* Pnma SnSe(100) on P63mc CdS(10-10): r²SCAN+rVV10 work of separation (WoS) 0.431 J/m^2, shortest nearest-neighbor distance across the interface 2.76 Å, interface dipole barrier -0.770 eV
* Al (110) on a ZrGe (001) substrate: r²SCAN+rVV10 work of separation (WoS) 1.87 J/m^2, shortest nearest-neighbor distance across the interface 2.40 Å, contact potential 0.340 eV
* NbC (100) on a TiN (100) substrate: r²SCAN+rVV10 work of separation (WoS) 1.10 J/m^2, shortest nearest-neighbor distance across the interface 2.42 Å, contact potential 0.848 eV
* Tl (10-10) on a LaCuOS (001) substrate: r²SCAN+rVV10 (remark: this method failed a lab check: work of separation) work of separation (WoS) 0.994 J/m^2
* Pt (111) on a Nb<sub>5</sub>B<sub>6</sub> (010) substrate, coincidence cell 2: r²SCAN+rVV10 work of separation (WoS) 5.56 J/m^2, shortest nearest-neighbor distance across the interface 2.52 Å, contact potential 1.80 eV
* Ba<sub>2</sub>SnO<sub>4</sub> (001) on a GaAs (100) substrate: r²SCAN+rVV10 work of separation (WoS) 1.01 J/m^2, shortest nearest-neighbor distance across the interface 1.94 Å, interface dipole barrier -3.25 eV
* Zr<sub>5</sub>Ge<sub>3</sub> (10-10) on a ScPtSb (110) substrate: r²SCAN+rVV10 (remark: this method failed a lab check: work of separation) work of separation (WoS) 3.00 J/m^2
* BiTi<sub>8</sub>O<sub>7</sub> (010) on a WC (10-11) substrate: r²SCAN+rVV10 work of separation (WoS) 3.77 J/m^2, shortest nearest-neighbor distance across the interface 2.23 Å, contact potential -1.11 eV
* Fm-3m NaBr(110) on P63/mmc WSe2(0001), fit 2: r²SCAN+rVV10 work of separation (WoS) 0.223 J/m^2, shortest nearest-neighbor distance across the interface 3.50 Å, interface dipole barrier 0.168 eV
* Fm-3m KF(100) on Fm-3m LaN(100), fit 2: r²SCAN+rVV10 work of separation (WoS) 0.279 J/m^2, shortest nearest-neighbor distance across the interface 2.78 Å, interface dipole barrier -0.826 eV
* Zn(0001) on Mo-ended MoC(0001) (tungsten carbide structure): r²SCAN+rVV10 interfacial cleavage energy 3.02 J/m^2, W<sub>ad</sub> (capped at 2γ_metal) 1.15 J/m^2, equilibrium wetting angle θ<sub>eq</sub> 0 deg, equilibrium interface separation d<sub>eq</sub> 2.24 Å
* Ag<sub>2</sub>BaSnS<sub>4</sub> (001) on an InSb (110) substrate: r²SCAN+rVV10 work of separation (WoS) 0.298 J/m^2, shortest nearest-neighbor distance across the interface 2.88 Å, interface dipole barrier 0.311 eV
* F-43m AlP(110) on F-43m ZnTe(110): r²SCAN+rVV10 work of separation (WoS) 0.420 J/m^2, shortest nearest-neighbor distance across the interface 2.33 Å, interface dipole barrier 0.115 eV
* MoO<sub>3</sub> (100) on a LiAlGe (100) substrate: r²SCAN+rVV10 work of separation (WoS) 1.65 J/m^2, shortest nearest-neighbor distance across the interface 1.72 Å, interface dipole barrier 2.33 eV
* P3121 Se(10-10) on Cmcm Gd3NbO7(111): r²SCAN+rVV10 work of separation (WoS) 0.711 J/m^2, shortest nearest-neighbor distance across the interface 1.97 Å, interface dipole barrier 1.87 eV
* In (001) on a VRh<sub>3</sub> (100) substrate, coincidence cell 2: r²SCAN+rVV10 work of separation (WoS) 3.25 J/m^2, shortest nearest-neighbor distance across the interface 2.66 Å, contact potential -0.587 eV
* MgSb<sub>2</sub>O<sub>6</sub> (001) on a Ba<sub>2</sub>SnO<sub>4</sub> (001) substrate, coincidence cell 2: r²SCAN+rVV10 work of separation (WoS) 1.20 J/m^2, shortest nearest-neighbor distance across the interface 1.92 Å, interface dipole barrier 3.36 eV
* LaTaO<sub>4</sub> (001) on a BiOF (001) substrate: r²SCAN+rVV10 work of separation (WoS) 0.796 J/m^2, shortest nearest-neighbor distance across the interface 2.18 Å, interface dipole barrier -0.123 eV
* FePt (100) on a LaRh<sub>2</sub> (110) substrate, coincidence cell 3: r²SCAN+rVV10 work of separation (WoS) 4.34 J/m^2, shortest nearest-neighbor distance across the interface 2.71 Å, contact potential 0.834 eV
* Co (0001) on rock salt-structured BaO (001): r²SCAN+rVV10 (remark: this method failed a lab check: a work of adhesion's change between two substrates) interfacial cleavage energy 1.12 J/m^2, W<sub>ad</sub> (capped at 2γ_metal) 1.12 J/m^2, equilibrium wetting angle θ<sub>eq</sub> 124 deg
* Pnma Pt3Ge2(101) on Im-3m W(111), fit 2: r²SCAN+rVV10 work of separation (WoS) 4.25 J/m^2, shortest nearest-neighbor distance across the interface 2.57 Å, contact potential 0.851 eV
* Os (0001) on a Sb<sub>2</sub>Se<sub>3</sub> (100) substrate: r²SCAN+rVV10 (remark: this method failed a lab check: work of separation) work of separation (WoS) 1.95 J/m^2
* Cmcm CaSO4(001) on F-43m BAs(110): r²SCAN+rVV10 work of separation (WoS) 0.230 J/m^2, shortest nearest-neighbor distance across the interface 3.07 Å, interface dipole barrier -0.00876 eV
* RuAl<sub>2</sub> (001) on a TlAgTe (100) substrate, coincidence cell 2: r²SCAN+rVV10 work of separation (WoS) 1.28 J/m^2, shortest nearest-neighbor distance across the interface 2.62 Å, interface dipole barrier 0.839 eV